Calculations on tetragonal Sc2PtAl (P4/mmm) with DFT (r2SCAN) yield a CIE 1976 lightness of 77, a CIELAB a* (+ red, − green) of 0.00, a CIELAB b* of 5 and a C* of 5. With DFT (r2SCAN), we obtain for rhombohedral Sc2Rh4ZnIn (R-3m) a CIE 1976 lightness of 73, a CIELAB a* (+ red, − green) of 7, a CIELAB b* of 0.00 and a C* of 7. Calculations on tetragonal HfIrPtZn (I-4m2) with DFT (r2SCAN) yield a CIE 1976 lightness of 77, a CIELAB a* (+ red, − green) of 2, a CIELAB b* of 2 and a C* of 3. Calculations on trigonal Ti8Au2C3N3 (P-3m1) with DFT (r2SCAN) yield a CIE 1976 lightness of 78, a CIELAB a* (+ red, − green) of 0.00, a CIELAB b* of 9 and a C* of 9. Calculations on tetragonal Cr6MnFe (P4/mmm) with DFT (r2SCAN) yield a CIE 1976 lightness of 78, a CIELAB a* (+ red, − green) of 0.00, a CIELAB b* of 0.00 and a C* of 0.00. With DFT (r2SCAN), we obtain for hexagonal Zr3NiRhAuAl3 (P-6) a CIE 1976 lightness of 80, a CIELAB a* (+ red, − green) of -4, a CIELAB b* of 6 and a C* of 7. Calculations on Ga7Al3 (C2/m) with DFT (r2SCAN) yield a CIE 1976 lightness of 98, a CIELAB a* (+ red, − green) of 0.00, a CIELAB b* of 0.00 and a C* of 0.00. Calculations on orthorhombic Zn2SiAs3 (Imm2) with DFT (r2SCAN) yield a CIE 1976 lightness of 63, a CIELAB a* (+ red, − green) of 11, a CIELAB b* of -1 and a C* of 11. Calculations on cubic AuHf4S8 (F-43m) with DFT (r2SCAN) yield a CIE 1976 lightness of 64, a CIELAB a* (+ red, − green) of -6, a CIELAB b* of -8 and a C* of 10. With DFT (r2SCAN), we obtain for rhombohedral Ca2Au9Sn (R-3m) a CIE 1976 lightness of 81, a CIELAB a* (+ red, − green) of 5, a CIELAB b* of 4 and a C* of 6. With DFT (r2SCAN), we obtain for orthorhombic Ni2AlSi3 (C2221) a CIE 1976 lightness of 74, a CIELAB a* (+ red, − green) of -2, a CIELAB b* of -2 and a C* of 3. Calculations on tetragonal Ni2B (I4/mcm) with DFT (r2SCAN) yield a CIE 1976 lightness of 78, a CIELAB a* (+ red, − green) of 1, a CIELAB b* of -4 and a C* of 5. Calculations on Ca2Ni4CuGe3 (P-4m2) with DFT (r2SCAN) yield a CIE 1976 lightness of 80, a CIELAB a* (+ red, − green) of 2, a CIELAB b* of 4 and a C* of 4. With DFT (r2SCAN), we obtain for Sc4SiCSb (Cmcm) a CIE 1976 lightness of 72, a CIELAB a* (+ red, − green) of -1, a CIELAB b* of 3 and a C* of 3. With DFT (r2SCAN), we obtain for cubic ZnIn (Pm-3m) a CIE 1976 lightness of 99, a CIELAB a* (+ red, − green) of 0.00, a CIELAB b* of 0.00 and a C* of 0.00. Calculations on tetragonal Mg2Co5SiB2 (P4/mbm) with DFT (r2SCAN) yield a CIE 1976 lightness of 75, a CIELAB a* (+ red, − green) of 0.00, a CIELAB b* of 5 and a C* of 5. Calculations on tetragonal CaCoZn2Ga (P4/mmm) with DFT (r2SCAN) yield a CIE 1976 lightness of 76, a CIELAB a* (+ red, − green) of 0.00, a CIELAB b* of 3 and a C* of 3. With DFT (r2SCAN), we obtain for orthorhombic Ca3Pt4Zn4 (Immm) a CIE 1976 lightness of 78, a CIELAB a* (+ red, − green) of 5, a CIELAB b* of 0.00 and a C* of 5. Calculations on trigonal BiGaSbO6 (P-31c) with DFT (r2SCAN) yield a CIE 1976 lightness of 50, a CIELAB a* (+ red, − green) of -10, a CIELAB b* of 4 and a C* of 10. With DFT (r2SCAN), we obtain for tetragonal Ba3Sn4Bi (I4/mcm) a CIE 1976 lightness of 73, a CIELAB a* (+ red, − green) of 1, a CIELAB b* of 1 and a C* of 1. Calculations on tetragonal Ti4WCo3 (P4/mmm) with DFT (r2SCAN) yield a CIE 1976 lightness of 77, a CIELAB a* (+ red, − green) of 0.00, a CIELAB b* of -3 and a C* of 3. With DFT (r2SCAN), we obtain for tetragonal Au5SnSi (P4/mmm) a CIE 1976 lightness of 86, a CIELAB a* (+ red, − green) of 1, a CIELAB b* of 6 and a C* of 6. Calculations on LaPtZnGe2 (I-4m2) with DFT (r2SCAN) yield a CIE 1976 lightness of 76, a CIELAB a* (+ red, − green) of 0.00, a CIELAB b* of -1 and a C* of 1. With DFT (r2SCAN), we obtain for orthorhombic MgAg3Zn4 (Immm) a CIE 1976 lightness of 89, a CIELAB a* (+ red, − green) of 3, a CIELAB b* of -1 and a C* of 3.